Computed values

When ScLaSr2O5 (Pm) is calculated with r²SCAN, the volume per atom is 16 Å^3/atom. When Ni4MgS5 (I4/mmm) is calculated with r2SCAN+rVV10, the largest atomic magnetic moment is 1.27 μB, the volume magnetization μ0M is 0.00 T and the energy of the lowest non-ferromagnetic order relative to the ferromagnetic state is -293 meV per magnetic atom. When niobium digermanide(11-20) surface (P6222) is calculated with r²SCAN, the surface energy is 1.6 J/m^2. We ran r²SCAN on NaAgFe2S4 (Pc) and found that its E-modulus is 35 GPa. When TiHf2ScGe2 (P-4m2) is calculated with r²SCAN, the theoretical band-gap energy is 0.0 eV. We ran r2SCAN+rVV10 on SeO2 (Cccm) and found that its E_form is -0.7 eV per atom. When SeO2 (P42/mbc) is measured, the formation enthalpy is -236.1 kJ/mol, or -0.8157 eV/atom (298 K). When SnSi5 (I-4m2) is calculated with PET-MAD, harmonic, on a structure that the potential relaxed and DFT didn't, the frequency of the softest zone-centre optic mode with a machine-learning interatomic potential (negative when imaginary) is 8 cm-1, the MLIP highest zone-center phonon frequency without the non-analytical correction is 510 cm-1, the lowest phonon frequency at cell-doubling wavevectors from a machine-learning potential (negative if imaginary) is -45 cm-1, the imaginary soft-mode frequency from an ML potential (most negative value, 0 if none) is -45 cm-1 and the maximum phonon frequency (machine-learning potential) is 510 cm-1. We ran r²SCAN on WZn3PrN5 (P21/c) and found that its volume per atom is 14 Å^3/atom.